{"compound": "Ca2MgPd3Si4", "space_group": "P-4m2", "method": "DFT (r2SCAN)", "ΔHf [eV atom⁻¹]": -0.64}
{"compound": "monoclinic ZnLiF4", "space_group": "P2_1/c, #14", "method": "DFT (r2SCAN)", "ΔHf [eV atom⁻¹]": -2.34}
{"compound": "K3La2NdO6", "space_group": "C2/m", "method": "DFT (r2SCAN)", "ΔHf [eV atom⁻¹]": -2.85}
{"compound": "Y4MgSe7", "space_group": "Cm", "method": "r2SCAN+rVV10", "ΔHf [eV atom⁻¹]": -2.06}
{"compound": "hexagonal AlGaLa", "space_group": "P-6m2, #187", "method": "DFT (r2SCAN)", "ΔHf [eV atom⁻¹]": -0.69}
{"compound": "cubic ZnAuZrMg", "space_group": "F-43m, #216", "method": "DFT (r2SCAN)", "ΔHf [eV atom⁻¹]": -0.46}
{"compound": "Sc3Cu4Ge2Si2", "space_group": "Immm", "method": "DFT (r2SCAN)", "ΔHf [eV atom⁻¹]": -0.62}
{"compound": "tetragonal Ac2SrH4S2", "space_group": "I4/mmm, #139", "method": "DFT (r2SCAN)", "ΔHf [eV atom⁻¹]": -1.42}